DFT results

## Sn2BaTl2Te4 [C2/m]
r²SCAN+SOC results
ΔEf: -0.64 eV per atom

## InRu2Ti [Fm-3m]
LDA results
ΔEf: -0.33 eV per atom

## W3Zn2CdGa6 [Fmmm]
PET-OMAD-S (machine-learned potential) results
ΔEf: 0.12 eV per atom

## TiAg2ZnS4 [I-4]
OFR2 results
ΔEf: -0.77 eV per atom

## TaGeAs [P3212]
r²SCAN results
ΔEf: -0.13 eV per atom

## Zn4Au5Ag [C2/m]
LDA results
remark: doubtful: it includes the strain energy of another functional's geometry
ΔEf: -0.17 eV per atom

## RhMn2B2 [Cmmm]
r²SCAN results
ΔEf: -0.42 eV per atom

## Zn4InMg3Ca2 [C222]
r²SCAN results
ΔEf: -0.23 eV per atom